Computed values

1. diamond cubic Si (Fd-3m), N on Si's site next to Pt on Si's site, net spin 0 μB at charge +1 and 1 μB at charge 0: HISS (remark: one charge is never the lowest (negative U); this method missed its lab check) transition level above valence band (+1/0) 0.67 eV, transition level below conduction band (+1/0) 0.75 eV
2. clean rutile GeO2(110) slab, ordered monolayer of the amine C4H11N (R-NH2 → RNH2*, R = butyl), 4.2 × 10¹⁴ molecules/cm², 3 per cell: BEEF-vdW on rev-vdW-DF2 geometries (remark: this kind of calculation missed its lab check; sensitive to the slab's thickness; such changes were mostly too negative; not every molecule is bonded to the surface) change in work function on coating (the step in the vacuum level, with no band bending) -2.88 eV
3. a-InGaZnO4 cooled at a rate of 3 × 10¹² K/s, O atom (neighbours Ga at 1.87 Å (which has 4 O), Ga at 1.88 Å (4 O), In at 2.21 Å (5 O)), defect-free quenched configuration #6: HSE06 ΔSCF on r2SCAN geometries (remark: not checked against measurements; a learned potential made the glass) core-level O 1s binding-energy shift (relative to its element's mean in the defect-free film) 0.13 eV
4. acid dissociation [Pt(C2H7NO)(H2O)2]²⁺ ⇌ [Pt(C2H6NO)(H2O)2]⁺ + H⁺ in water, ligand, in any protonation state: ethanolamine: ωB97M-V/C-PCM//B3LYP-D4 with no outer waters and a literature proton hydration energy (remark: the same calculation in ωB97M-V/SMD missed its lab check) pKa at 25 °C -5.1
5. bare Ir(111) surface, band of the skeletal bend at Ti bonded to three Ir and three N (one mode per cell) at the reacting site after the step Ti(NMe2)4 → Ti(NMe2)3* + NMe2*, in-plane cell area of 1.0 nm²: DFT-PBEsol (remark: such values missed their lab check in r2SCAN+rVV10; the product may have lower forms) harmonic wavenumber 318 cm-1
6. Ge–O scission by HF(aq) + H3O⁺(aq) in the GeF3-OSiH3 cluster representing the oxide of SiGe, extra explicit H2O: 3, etchant: 1 mol/L, preassociated, mechanism: associative: LC-ωPBE-D3(BJ)/SMD//B3LYP-D4 (remark: this method missed its lab check; the change with temperature is unreliable; the vibrations don't confirm a saddle) log10 of the Eyring rate per bond in s⁻¹ (80 °C, 1 mol/L of preassociated etchant) 6.3
7. the aqueous cleavage of the Si-O bond of Si(OSiH3)3-OH (a cluster model of SiO2) by NH3, 3 further explicit waters, etchant at 1 mol/L, associative path: B3LYP-D4/C-PCM (remark: this method missed its lab check) Gibbs energy rise at 25 °C (between the two points that set ωB97M-V's barrier) 135.0 kJ/mol
8. Ge, substitutional Cu, at the measured lattice, charge 0, spin 1/2, about Cs symmetry, nucleus: Ge with 4 Ge at 2.45 to 2.48 Å, 3.95 Å from the atom with the most spin, mean of 2 alike: r2SCAN on HSE06 geometries (remark: probably depends on the cell's size; sensitive to the k-mesh; the isotropic part lacks core polarization) isotropic ⁷³Ge hyperfine coupling a -3.29 MHz, axial ⁷³Ge hyperfine coupling b (A∥ = a + 2b) -1.06 MHz
9. NbAl3 (I4/mmm), N trapped at a vacancy of Al, the lowest of the inequivalent Al sites, N next to 3 Al and 2 Nb: PBEsol on rescaled r2SCAN geometries (remark: not checked against measurements) binding energy of interstitial N to the vacancy (positive if they attract, without zero-point energy) 1.31 eV, binding energy of interstitial N to the vacancy (positive if they attract, with zero-point energy from r2SCAN) 1.31 eV
10. β-Si3N4(0001) with 6.0 NH2 and 6.0 NH per nm², etch step (*N)2(*NH)Hf(NH2) + HF(g) + H2O(g) → (*N)2(*NH)HfF + H2O(g) + NH3(g) (HF replacing NH2, with H2O as the proton's relay; Hf in place of the reacting Si atom; the site also has a dative bond to *NH), 1.50 nm² cell: HSE06-D3(BJ)//r2SCAN+rVV10 with a ωB97M-V cluster correction (remark: r2SCAN+rVV10 missed its lab check on barriers; a barrierless path may exist; a higher saddle may lie on the way; the saddle covers only a later part of the step; the saddle covers only part of the step; the saddle may be that of another motion) reverse barrier (from the adsorbed products) 0.19 eV
11. amorphous-phase In2O3, In atom (bonded to 6 O; 2.74 Å from the defect) at interstitial H (charge +1; as a hydroxyl; nearest metals In at 2.6 Å, In at 2.7 Å, In at 3.1 Å, In at 3.3 Å and In at 3.4 Å): DFT-r2SCAN (remark: such values missed their lab check, which had only other elements; a learned potential made the glass; includes a lasting rearrangement of the glass) quadrupole coupling C_Q of ¹¹⁵In -264 MHz, field-gradient asymmetry η 0.84
12. W2N (I41/amd), free-standing 0.48 nm diameter [110] nanowire, 9 atoms per repeat, as W6N3: RPBE on rescaled r2SCAN geometries (remark: partly reconstructed from the ideal cut; functionals differ widely on its moments) largest atomic magnetic moment 0.07 μB, lowest atomic magnetic moment (negative if opposed to the largest) -0.02 μB, net sum of the atomic magnetic moments (per 9-atom cell) 0.09 μB
13. complex of an O vacancy and 2 substitutional La (replacing 2 neighboring Hf) close to the amorphous HfO2/amorphous In2O3 interface, at a depth of 5.4 Å in amorphous HfO2 from interface 1: DFT-r2SCAN (remark: one site in one model; a metastable level in HSE06; involves a charge at which the stack's own anions bond to each other; the same calculation in HSE06 missed its lab check) transition level above valence band of amorphous In2O3 (+2/+1) 0.80 eV
14. reaction Ti(N(CH3)2)Cl* → Ti(N(CH3)2)* + Cl* on Si/Ti-terminated Ti5Si3(0001): harmonic transition-state theory on RPBE//rev-vdW-DF2 (remark: the program warned about an electronic state) log10 of the forward rate constant in s⁻¹ (200 °C) 7.7, log10 of the forward rate constant in s⁻¹ (300 °C) 8.5, log10 of the forward rate constant in s⁻¹ (400 °C) 9.1, log10 of the backward rate constant in s⁻¹ (300 °C, per site at unit coverages) 7.7
15. clean RuO2(110) surface with an adsorbed Mg_5 cluster, adsorption only, no surface reaction: r2SCAN+rVV10 (remark: this method missed its lab check; a larger cell may hold a lower, longer shape; rests on an intact structure that is metastable against reacting with the surface; the slab's magnetism may be an artefact) energy of the heaped or upright form less the flat-lying form 1.65 eV
16. ferroelectric orthorhombic HfO2, complex of a Si dopant on a Hf site and a Ta dopant on a Hf site, charge -2, spin 1/2, about C1 symmetry, nucleus: Hf with 7 O at 2.03 to 2.25 Å, 3.48 Å from the atom with the most spin: DFT-HSE06 (remark: the electron may be partly the host's own) net spin on the atom (in its Voronoi cell) 0.002 electrons, net d spin on the atom (in its PAW sphere) 0.002 electrons
17. In-Zn-O in the amorphous phase (In:Zn at. ratio 2:1), O atom (neighbours In at 2.10 Å (which has 5 O), In at 2.12 Å (4 O), Zn at 2.18 Å (4 O), In at 2.27 Å (5 O); 2.89 Å from the defect) at an O vacancy (charge 0; the missing O was bonded to 3 In and 1 Zn; nearest metals In at 1.2 Å, In at 2.2 Å, In at 2.4 Å, Zn at 2.6 Å and In at 3.6 Å): DFT-r2SCAN (remark: such values missed their lab check; a learned potential made the glass; it may ionize in a larger cell) quadrupole coupling C_Q of ¹⁷O 1.78 MHz, field-gradient asymmetry η 0.64
18. O interstitial near the HfSiO4–Si(001) interface, depth 0.5 Å into Si measured from interface 2, the lower Si(001) face facing HfSiO4, 3 Si bonding partners at charge +2, 2 Si at charge -2: TASK (remark: one site in one model; a metastable level in HSE06; its rebonding leaves an atom further out short of a bond; the same calculation in HSE06 missed its lab check) transition level above valence band of Si (-1/-2) 0.80 eV
19. monoclinic ZrO2(-111) with a bridging hydroxyl coverage of 4.5 OH/nm², reaction O-H* + SiMe3(NMe2) → O-SiMe3* + HNMe2 (first ligand exchange), A = 1.33 nm² per surface cell: rev-vdW-DF2//r2SCAN+rVV10 (remark: r2SCAN+rVV10 missed its lab check on barriers) activation barrier (largest rise from a minimum to a saddle) 0.63 eV, transition-state energy (relative to the separated reactants) -0.15 eV, reverse barrier (largest rise from a minimum to a saddle) 1.12 eV
20. Pt_i in amorphous Ru80P20, largest-void insertion with ionic relaxation, mean of the per-site values: DFT-r2SCAN (remark: a learned potential made the glass) Bader charge of Pt (at the easiest hop's saddle) -0.47 e, Bader volume of Pt (at the easiest hop's saddle) 16.9 Å³, magnetic moment of Pt (at the easiest hop's saddle) 0 μB, distance from Pt to its nearest atom (at the easiest hop's saddle) 2.29 Å
21. the reaction 2 Ni(iPr-dad)2(g) + 3 AlH3(N(CH3)3)(g) → Ni2Al3(s) + 3 N(CH3)3(g) + 32/3 CH3CCH(g) + 19/6 H2(g) + 8 NH3(g), iPr-dad: 1,4-diisopropyl-1,4-diazabutadiene: optB88-vdW//rev-vdW-DF2 (remark: this method missed its lab check, putting depositions too far uphill) electronic reaction energy 17.50 eV, reaction free energy with each gas at 1 bar (200 °C) 0.68 eV, reaction free energy with each gas at 1 bar (300 °C) -2.55 eV, reaction free energy with each gas at 1 bar (400 °C) -5.76 eV
22. silicon–chlorine bond cleavage by HF in aqueous media on a halogen-etched silicon surface modeled as a Si(SiH3)3–Cl cluster, 3 added explicit waters, c(etchant) = 1 mol/L, along the associative path: ωB97M-V/SMD//B3LYP-D4 (remark: this method missed its lab check; a lower path may exist) gas-phase electronic part of the Gibbs energy barrier at 25 °C 15.0 kJ/mol, continuum solvation part of the Gibbs energy barrier at 25 °C -34.0 kJ/mol, zero-point part of the Gibbs energy barrier at 25 °C -1.0 kJ/mol, thermal enthalpy part of the Gibbs energy barrier at 25 °C 3.4 kJ/mol
23. HCl-covered hexagonal La2O3(0001) (3.3 HCl per nm², starting from the bare surface), surface area of 1.20 nm² per cell: r2SCAN+rVV10 (remark: a rebuilt layer, which a real surface needn't reach; from a provisional projection) mean H-O ICOHP (added H bonded to 1 O) -9.38 eV, mean H-O bond order ICOBI (added H bonded to 1 O) 0.82
24. [MoO2(C6H4O2)(C6H5O2)(H2O)]− in water, distorted octahedral, singlet, ligand bound by 3 phenolic O, protonated at phenolic O; ligand, in any protonation state: catecholate: ωB97M-V/SMD//B3LYP-D4 with no outer waters intrinsic atomic orbital charge on Mo 1.85 e, intrinsic atomic orbital charge on the C6H5O2 ligand -0.54 e, intrinsic atomic orbital charge on the C6H4O2 ligand -1.08 e, mean intrinsic atomic orbital charge per oxo ligand -0.66 e, intrinsic atomic orbital charge on the water ligand 0.09 e, intrinsic atomic orbital charge on the most positive H 0.423 e
25. EtOH adsorbed on α-cristobalite SiO2(101) with 4.9 Si-H per nm², coverage 0.61 per nm², intact: rev-vdW-DF2//r2SCAN+rVV10 (remark: not checked against measurements) adsorption energy (negative if bound) -0.30 eV
26. second transition state in the aqueous cleavage of the Ge-O bond of Ge(OH)3-OSiH3 (a cluster model of SiGe's oxide) by HF2⁻, 2 further explicit waters, etchant at 1 mol/L, associative path; at this point: Ge-O breaks and H transfer: B3LYP-D4/C-PCM Ge-O distance (bond to the leaving group) 2.392 Å, magnitude of the imaginary frequency 78 cm-1
27. gas-phase reaction Zr(CH3O)Cl3 + CH3OH → Zr(CH3O)2Cl2 + HCl: r2SCAN-D4//ωB97X-D3(BJ) (remark: the same calculation in ωB97M-V missed its lab check on activation energies; the saddle lies below the separated products) activation enthalpy at 298 K (from separated reactants, singlet path) -3.2 kJ/mol
28. amorphous indium gallium zinc oxide with an atomic ratio of In:Ga:Zn = 2:1:3, In atom (bonded to 5 O at 2.05 to 2.28 Å), defect-free quenched configuration #4: DFT-r2SCAN (remark: such values missed their lab check, which had only other elements; a learned potential made the glass) quadrupole coupling C_Q of ¹¹⁵In -242 MHz, field-gradient asymmetry η 0.20
29. Ga-Zn-O in the amorphous phase (Ga:Zn at. ratio 1:5), Zn atom (bonded to 4 O; 3.25 Å from the defect) at an O vacancy holding one H (charge +1; as H on metal; the missing O was bonded to 1 Ga and 2 Zn; nearest metals Ga at 1.7 Å, Zn at 1.9 Å, Zn at 2.1 Å, Ga at 3.2 Å and Zn at 3.2 Å): DFT-r2SCAN (remark: such values missed their lab check; a learned potential made the glass) quadrupole coupling C_Q of ⁶⁷Zn 47.0 MHz, field-gradient asymmetry η 0.27
30. MgO, Zn dopant on a Mg site, μ_tot(q = +1) = 1 μB, μ_tot(q = 0) = 0 μB: DFT-HSE06 (remark: such values missed their lab check) effective phonon energy (charge +1, along the +1/0 configuration coordinate) 52 meV, relaxation energy (charge 0, from the geometry of charge +1) 0.91 eV, Huang Rhys factor (charge 0, from the geometry of charge +1) 13, effective phonon energy (charge 0, along the +1/0 configuration coordinate) 62 meV, emission width at 0 K (electron capture at charge +1) 0.63 eV
31. free-standing (100) slab of polar orthorhombic (Pca21) ZrO2 with 6 cation layers, polar axis c, 1×2 cell, bare, doped with 1 Ta for Zr and 1 N for O per 51 Å² cell, dopants in the middle layers: r2SCAN+rVV10 (remark: not checked against measurements; the doped film is only metastable) shortest distance from Ta to N 1.95 Å, mean change in the bond vectors far from the dopants 0.03 Å
32. 3C-SiC (F-43m), complex of a B dopant on a Si site and a C-on-Si antisite, most stable geometry for each charge state: DFT-HSE06 (remark: the pair may not be bound; not checked against measurements) transition level above valence band (0/-1) 0.91 eV, pressure coefficient of the transition level's height above the valence band (0/-1) -15 meV/GPa, pressure coefficient of the transition level's depth below the conduction band (0/-1) 13 meV/GPa